According to ωB97X-D3(BJ), gaseous Ti(NH2NH)I3 has a dipole moment of 5.54 D. At the ωB97M-V without VV10//ωB97X-D3(BJ) level, gaseous Ni(CO)(PH3) (name: carbonyl(phosphine)nickel) shows a dipole moment of 3.73 D. At the PBE0-D3(BJ) level, gaseous Zr(NMe2)2(OiPr)2 shows a dipole moment of 0.29 D, an E(HOMO) of -5.87 eV, a computed E_LUMO − E_HOMO of 5.58 eV, a ZPVE of 939.5 kJ/mol, a molar entropy under standard conditions of pressure, 298 K of 684 J/(mol K) and a harmonic wavenumber of the strongest infrared band of 1199 cm-1. According to ωB97M-V without VV10//ωB97X-D3(BJ), gaseous PCl3 (name: phosphorus trichloride) has a dipole moment of 0.58 D and an isotropic static electronic polarizability of 10.3 Å³. At the ωB97X-D3(BJ) level, gaseous Pt(C2H5)(CH3)2I shows a dipole moment of 4.68 D. According to ωB97X-D3(BJ), gaseous AlH(HCOO)(CH3) has a dipole moment of 1.58 D. According to scalar-relativistic r2SCAN, an isolated pair of neutral Si and Re atoms (lowest electronic state found, positive if the Re end is positive) has a dipole at 1.2 Å internuclear separation of 1.89 D, a dipole at 1.3 Å internuclear separation of -1.08 D, a dipole at 1.4 Å internuclear separation of -0.53 D, a dipole at 1.5 Å internuclear separation of 0.13 D, a dipole at 1.6 Å internuclear separation of 0.90 D and a dipole at 1.8 Å internuclear separation of 1.76 D. At the scalar-relativistic r2SCAN level, an isolated neutral He–Bi atom pair (lowest state found, a positive value means Bi is the positive end of the dipole) shows a dipole at 0.1 Å internuclear separation of -0.09 D, a dipole at 0.125 Å internuclear separation of -0.07 D, a dipole at 0.15 Å internuclear separation of -0.08 D, a dipole at 0.2 Å internuclear separation of -0.14 D, a dipole at 0.25 Å internuclear separation of -0.26 D and a dipole at 0.3 Å internuclear separation of -0.36 D. According to PBE0-D3(BJ), gaseous AuI has a dipole moment of 2.90 D, an E(HOMO) of -7.20 eV, a computed E_LUMO − E_HOMO of 3.61 eV, a ZPVE of 1.3 kJ/mol, a molar entropy under standard conditions of pressure, 298 K of 270 J/(mol K) and a harmonic wavenumber of the strongest infrared band of 209 cm-1. According to rev-vdW-DF2, gaseous Cu(C7H11N2)(C6H12) (C7H11N2 has SMILES CC([NH-])=CC1=NCCC1, C6H12 has SMILES C=CC(C)(C)C) (from the crystal with space group P212121, 4 formula units per primitive cell) has a dipole moment of 0.25 D, an average length of the Cu–N bonds of 1.906 angstrom and an average length of the Cu–C bonds of 1.990 angstrom. At the PBE0-D3(BJ) level, gaseous ZrPh4 shows a dipole moment of 0.00 D, an E(HOMO) of -7.13 eV, a computed E_LUMO − E_HOMO of 5.38 eV, a ZPVE of 942.3 kJ/mol, a molar entropy under standard conditions of pressure, 298 K of 689 J/(mol K) and a harmonic wavenumber of the strongest infrared band of 272 cm-1. At the ωB97M-V without VV10//ωB97X-D3(BJ) level, gaseous MoCp(CO)2(NO) (name: dicarbonyl(cyclopentadienyl)(nitrosyl)molybdenum) shows a dipole moment of 3.66 D.